Calculated properties

[transition-state theory on rev-vdW-DF2//r²SCAN+rVV10] α-cristobalite SiO2(101) with 4.9 F per nm², etch step (*O)3SiF + ClF3(g) → (*O)2SiF2 + *OClF2 (ClF3 breaking the Si-O back bond), 1.63 nm² cell (remark: r2SCAN+rVV10 missed its lab check on barriers; a lower path may exist): log10 of the reaction rate per free site in s⁻¹ from the gas phase at 1 Torr and 25 °C = -7.3, log10 of the reaction rate per free site in s⁻¹ from the gas phase at 1 Torr and 250 °C = -3.9, log10 of the reaction rate per free site in s⁻¹ from the gas phase at 1 Torr and 600 °C = -1.9, log10 of the rate constant in s⁻¹ for reaction from the adsorbed state at 25 °C = -0.5, log10 of the rate constant in s⁻¹ for reaction from the adsorbed state at 250 °C = 4.5, log10 of the rate constant in s⁻¹ for reaction from the adsorbed state at 600 °C = 7.2
[transition-state theory on r²SCAN+rVV10] Si0.5Ge0.5(100)-(2×1) surface, each dimer atom capped by one H, etch step (*Ge)2(*GeH)SiH + H2O(g) → (*Ge)2SiH(OH) + *GeH2 (H2O breaking the Si-Ge dimer bond), initial bond lengths at one Si site: Si–H 1.49 Å, Si–Ge 2.38, 2.39, 2.44 Å, cell area 1.22 nm² (remark: this method missed its lab check on barriers; one random arrangement of the alloy): log10 of the reaction rate per free site (s⁻¹) from the gas at 1 Torr and 25 °C = -14.1, log10 of the reaction rate per free site (s⁻¹) from the gas at 1 Torr and 250 °C = -6.9, log10 of the reaction rate per free site (s⁻¹) from the gas at 1 Torr and 600 °C = -2.9, log10 of the rate constant (s⁻¹) from the adsorbed state at 25 °C = -7.5
[transition-state theory on RPBE//r²SCAN+rVV10] Si(100)-(2×1) surface with every surface dimer terminated by one H per atom, etch step (*Ge)(*Si)(*SiH)SiF + HF(g) → (*Si)(*SiH)SiF2 + *GeH (HF breaking the Si-Ge back bond; Ge in place of one of the site's Si neighbours), cell area 1.18 nm² (remark: r2SCAN+rVV10 missed its lab check on barriers): log10 of the reaction rate per free site (s⁻¹) from the gas at 1 Torr and 25 °C = -20.8, log10 of the reaction rate per free site (s⁻¹) from the gas at 1 Torr and 250 °C = -10.6, log10 of the reaction rate per free site (s⁻¹) from the gas at 1 Torr and 600 °C = -5.1